DFT-r2SCAN predicts that titanium aluminum carbide (Ti2AlC) (P6_3/mmc) (Mn+1AXn (MAX) phase, pulled along [10-10], remaining stress components fully relaxed) (remark: past the first instability in r2SCAN) has a distance between the Ti-C neighbours that the load stretches most (at 15% tensile strain) of 2.351 Å, a distance between the Ti-C neighbours that the load stretches most (at 17.5% tensile strain) of 2.403 Å, a distance between the Ti-C neighbours that the load stretches most (at 20% tensile strain) of 2.462 Å, a distance between the Ti-C neighbours that the load stretches most (at 22.5% tensile strain) of 2.523 Å and a distance between the Ti-C neighbours that the load stretches most (at 25% tensile strain) of 2.586 Å.